First-principles data

1. GaZnAg in F-43m, no. 216: r²SCAN theoretical band gap 0.00 eV
2. CsCl-type PdLi in Pm-3m, no. 221: r²SCAN density 7.26 g/cm³, cohesive energy 3.23 eV/atom, states at Fermi level 0.285 per eV per atom